First-principles data

compound & system & method & remark & mean ICOHP of the intact back bonds to Si before the modification (surface Si bonded to 1 H of the added atoms) [eV] & mean ICOHP of the intact back bonds to Si after the modification (surface Si bonded to 1 H of the added atoms) [eV] \\
\hline
H-passivated Si(110) slab, one H per top Si atom, with 2.4 HF per square nanometre adsorbed on it & surface area of 1.25 nm² per cell & r2SCAN+rVV10 & a rebuilt layer, which a real surface needn't reach; from a provisional projection & -5.55 & -5.58 \\